DFT results

r²SCAN+D3(BJ) run on monoclinic NbCl4 in C2/m, #12 finished: mean distance from Nb to its 7 nearest neighbours = 2.501 Å
LDA run on orthorhombic GaZnMg6 in Amm2, #38 finished: density of states within about 0.4 eV of the Fermi level = 0.333 states/eV per atom
GGA-PBEsol run on AlB3P2As2 in P3m1, (11-20) surface, 6.7 Å film finished: ionization potential = 5.11 eV
r²SCAN run on orthorhombic Cr2TaZrO8 in Cmmm, #65 finished: lattice constant a = 6.534 Å, lattice constant b = 6.545 Å, lattice constant c = 6.162 Å
HSE06 run on orthorhombic Au2BaSiSe4(001) surface in I222, #23, 4.1 Å thick finished: electron affinity = 3.16 eV
r²SCAN run on tetragonal Sc4BBi2(001) surface in I4/mmm, #139, 7.5 Å thick finished: mean distance to the nearest neighbour = 2.551 Å, distance between the film's outermost nuclei = 4.549 Å, shortest distance between two atoms = 2.260 Å
GGA-PBEsol run on Zr6C2N in P42/mnm (remark: without LO-TO splitting) finished: top optical phonon = 603 cm⁻¹
LDA run on trigonal Hf3S2Te4 in P3m1, #156, As incorporated on the Te sublattice (site 1 of 4), 1 out of 16 finished: density of states within about 0.4 eV of the Fermi level = 0.240 states/eV per atom
vdW-DF-cx run on MgZrCo in Cmcm, (001) surface, 11.9 Å film finished: calculated band gap = 0.00 eV
GGA-PBEsol run on Ru7Co in P-6m2, Fe substituting for Ru (site 4 of 4), 3.57% Fe finished: lattice constant a = 2.672 Å, lattice constant c = 16.72 Å, mean distance from the doped site to its 12 nearest neighbours = 2.603 Å, change in volume per atom = -0.605 %
r²SCAN run on orthorhombic AlAgCu4Co2 in Pmm2, #25 finished: net moment = 0.39 μB per atom
r²SCAN run on tetragonal Pd4Pt(110) surface in I4/m, #87, 4.3 Å thick finished: work function = 4.77 eV
GGA-PBEsol run on monoclinic Ti3Hf2Si4 in P21/c, #14, vanadium incorporated on the Hf sublattice, 1 out of 8 finished: density of states within about 0.4 eV of the Fermi level = 0.566 states/eV per atom
WC run on tetragonal ordered In0.8Al0.2As in I-4, #82 finished: calculated gap between filled and empty levels = 0.000 eV
GGA-PBEsol run on Ta2Ni3 in P4/nmm, Hf substituting for Ta (10-fold site), 1 in 16 finished: substitution energy = -0.40 eV
HSE06 run on PtBa4P, thin film exposing the (001) face, thickness: approx. 10 Å, indexing: ordered cell, substitution: Au for outermost Pt finished: work function = 2.31 eV